Calculated properties

With mTASK, we obtain for Nb2Ru3Sn2 (space group R3m, #160) an average electron effective mass of 0.26 m_0. With PBEsol, we obtain for W2S3 (space group P21/m) (+0.5% biaxial strain in the (001) plane) a calculated energy band gap of 0.00 eV.